DFT results

hybrid DFT (HSE06) gives Mg2ZnS3 (space group Cc, no. 9) (on the lattice of Mg2ZnSe3) a calculated minimum direct band gap of 3.335 eV.